Calculated properties

We ran r2SCAN meta-GGA on Mn₂Pd₅Ga [Pbam] and found that its principal EFG component V_zz at the Mn site is -0.85 ×10²¹ V/m², its EFG asymmetry (Mn) is 0.86, its magnitude of e²qQ/h at the Mn site is 6.75 MHz, its position of the highest-frequency peak in the manganese NQR spectrum is 1.82 MHz, its principal EFG component V_zz at the Ga site is 4.10 ×10²¹ V/m² and its EFG asymmetry (Ga) is 0.22.